DFT results

ωB97M-V with measured sublimation enthalpies run on reaction Ru(EtCp)(dmpd)(g) + 14 HCOOH(g) → Ru(s) + 28 CO(g) + 24 H2(g), dmpd: 2,4-dimethylpentadienyl (remark: this method missed its lab check) finished: reaction enthalpy at 298 K = 22.64 eV
DFT-LDA run on wz-AlN containing Mg and Zr at overall cation-site fractions of 25% and 25%, with the dopants filling consecutive (0001) cation layers in turn, no external stress, supercell composition Al₂₄Mg₁₂Zr₁₂N₄₈ (remark: the same calculation in r2SCAN+rVV10 missed its lab check) finished: optical permittivity perpendicular to c = 5.81, optical permittivity along c = 5.77
DFT (PBEsol) run on the Σ7 (0001) twist grain boundary in hcp Zr (remark: not checked against measurements) finished: work of separation = 3.23 J/m²
r2SCAN meta-GGA run on monoclinic HfO2 [P21/c], interstitial C, in its lowest form at each charge (remark: not checked against measurements) finished: lowest principal value of the elastic dipole (positive if it expands the crystal) (charge +2, Fermi level at the valence band top) = 3.6 eV, middle principal value of the elastic dipole (positive if it expands the crystal) (charge +2, Fermi level at the valence band top) = 8.2 eV, highest principal value of the elastic dipole (positive if it expands the crystal) (charge +2, Fermi level at the valence band top) = 13.1 eV